Calculated properties

With r2SCAN+rVV10, we obtain for wurtzite GaN with 12.5% Mg and 12.5% Sn on the cation sublattice (stress-free, Ga₃₆Mg₆Sn₆N₄₈ SQS supercell, one configuration) a mean Born effective charge of gallium at right angles to the c axis of 2.66 e, a mean transverse (Born) effective charge Z*T of Ga for displacement and polarization along c of 2.78 e, a mean Born effective charge of tin at right angles to the c axis of 3.25 e, a mean transverse (Born) effective charge Z*T of Sn for displacement and polarization along c of 3.44 e, a mean Born effective charge of magnesium at right angles to the c axis of 1.85 e and a mean transverse (Born) effective charge Z*T of Mg for displacement and polarization along c of 2.01 e.